## substrate-free ZrO$_{2}$ film with a thickness of 6 cation layers, cut parallel to the (010) plane of the polar Pca21 crystal, polar axis c, at +3% biaxial strain, bare
r2SCAN+rVV10 results
remark: not checked against measurements; it may have no barrier to the lower form; only metastable
surface stress f along the 5.24 Å cell axis (f > 0 for tension): -2.53 N/m
surface stress σ$_{s}$ perpendicular to the 5.24 Å cell vector (negative if compressive): 1.66 N/m
absolute value of the shear surface stress τ$_{xy}$ with x parallel to the 5.24 Å lattice vector: 0.01 N/m